* bare, unpassivated (001) surface of the monoclinic polymorph of HfO2, C atom (bonded to 3 H and C, and to Hf of the surface; one of 2 alike) of intact adsorbed ZnEt2, adsorption density 0.95 nm⁻²: r2SCAN ΔSCF on r2SCAN+rVV10 geometries (remark: not checked against measurements; the surface is metastable, as it has a lower form) C 1s binding energy shift vs. C bonded to 3 H and C in gas-phase DEZ 0.22 eV, initial-state part of the C 1s shift (relative to C bonded to 3 H and C in gaseous ZnEt2) 1.60 eV, final-state (screening) component of the C 1s core-level shift relative to C bonded to 3 H and one C neighbour in gaseous diethylzinc -1.38 eV
* α-cristobalite SiO2(101) with 4.9 single silanols per nm², C atom (in C8H19MoN2S; bonded to N and 3 C; one of 2 alike) of the adsorbed product of the step O-Mo(NtBu)2(NMe2)* + H2S → O-Mo(NtBu)2(SH)* + HNMe2 (earlier: Mo(NtBu)2(NMe2)2 binds at O-H and loses NMe2 as HNMe2), coverage 0.61 per nm²: HSE06 ΔSCF on r2SCAN+rVV10 geometries (remark: not checked against measurements; the product may have lower forms) core-level C 1s binding-energy shift (relative to C bonded to N and 3 C in gaseous Mo(NtBu)2(NMe2)2) 0.32 eV